Task: estimate the PBEsol result for BiTl2FeO6 (R3) (remark: not the ground state).
Answer: formation energy -0.90 eV/atom

Task: estimate the LDA result for As3SnZn2 (Cm, #8) (ordered Cm structure) (remark: doubtful: it includes the strain energy of another functional's geometry).
Answer: formation energy 0.01 eV/atom

Q: What does MS2 give for CoGeTi (Pnma, #62) (remark: doubtful: it includes the strain energy of another functional's geometry)?
A: The formation energy is -0.66 eV/atom.

Q: What does HSE06 give for Co3FeMnNi2Pd (C2/m, #12) (remark: doubtful: it includes the strain energy of another functional's geometry)?
A: The formation energy is -0.25 eV/atom.

Q: What does PBEsol give for AuBr2Li (R-3m, #166)?
A: The formation energy is -0.85 eV/atom.

Task: estimate the HSE06 result for Bi2ScSbTe6 (Pm) (remark: doubtful: it includes the strain energy of another functional's geometry).
Answer: formation energy -0.52 eV/atom

Q: What does r2SCAN give for La2PdCu (P4/mmm)?
A: The formation energy is -0.45 eV/atom.

Task: estimate the PBEsol result for PbS3V (Cmc2_1, #36).
Answer: formation energy -0.63 eV/atom

Q: What does r2SCAN give for CuFe4V5 (P4/mmm, #123) (remark: doubtful: it relaxed to a cell whose proportions differ from the given one's by over 8%)?
A: The formation energy is 0.00 eV/atom.

Q: What does MACE-MPA-0 (machine-learned potential) give for KCuIn2Se4 (I-42m)?
A: The formation energy is -0.57 eV/atom.

Task: estimate the MACE-MPA-0 (machine-learned potential) result for RbGeO (I4/mmm) (remark: doubtful: it relaxed to a cell whose proportions differ from the given one's by over 8%).
Answer: formation energy -0.94 eV/atom

Q: What does LDA give for Cl3CuFeI (P1, #1) (remark: not the ground state; doubtful: it includes the strain energy of another functional's geometry)?
A: The formation energy is -0.68 eV/atom.

Task: estimate the optB88-vdW result for NZr2 (I4_1/amd, #141) (remark: doubtful: it includes the strain energy of another functional's geometry).
Answer: formation energy -1.43 eV/atom

Task: estimate the LDA result for Ag2F8Sr (I422, #97) (remark: doubtful: it includes the strain energy of another functional's geometry).
Answer: formation energy -1.99 eV/atom

Q: What does PBEsol give for CrTi8 (I4/mmm, #139)?
A: The formation energy is 0.08 eV/atom.

Q: What does LDA give for GeSSe3W (Pm, #6) (remark: doubtful: it includes the strain energy of another functional's geometry)?
A: The formation energy is -0.31 eV/atom.

Task: estimate the PET-OMat-S (machine-learned potential) result for GaMgTiZn (Pmmm, #47).
Answer: formation energy -0.27 eV/atom

Task: estimate the PET-MAD-S 1.6 (machine-learned potential) result for Au2Ta3V (P1, #1).
Answer: formation energy -0.07 eV/atom

Task: estimate the WC result for HfTaVN3 (P3m1).
Answer: formation energy -1.58 eV/atom

Q: What does HSE06 give for AlAuNb2 (I4/mmm, #139)?
A: The formation energy is -0.37 eV/atom.

Q: What does PBEsol give for Cr5W2 (I4/mmm)?
A: The formation energy is 0.10 eV/atom.

Q: What does LAK give for HgNiPtTi (I-4m2, #119) (remark: doubtful: it includes the strain energy of another functional's geometry)?
A: The formation energy is -0.13 eV/atom.

Task: estimate the HSE06 result for Al2Mo (I4/mmm, #139).
Answer: formation energy -0.09 eV/atom

Q: What does LDA give for GaAlBSb3 (Cm) (remark: doubtful: it includes the strain energy of another functional's geometry)?
A: The formation energy is 0.13 eV/atom.